Computed values

With PBEsol (partly with r2SCAN force constants) + T-matrix and Boltzmann transport, we obtain for a Co-for-Si substitution (CoSi) in 4H-silicon carbide in P63mc, no. 186 (4H, Si(h) site, charge state -2, 3 unpaired electrons, free-carrier scattering neglected, defect concentration 1×10²⁰ cm⁻³, directionally averaged) (remark: the same calculation in r2SCAN missed its lab check on dopants that give free carriers; the defect's scattering is probably a little low; leaves out scattering by the defect's spin or reorientation; from a small supercell, whose images affect the defect strongly) a lattice thermal conductivity κL at 300 K including only the force-constant perturbation of the defect of 286 W m-1 K-1.